First-principles data

LDA (VWN) gives Rb₂LiMoF₆ (#225) (on the lattice of K2LiMoF6) a magnetic moment of 0.30 Bohr magnetons per atom.
GGA-PBEsol gives ZnMnF₆ (#148) a magnetic moment of 0.38 Bohr magnetons per atom. Experiment gives it a saturation moment per atom of 0.359 μB (LiSbF6 type, 4.2 K, magnetization vs 1/H).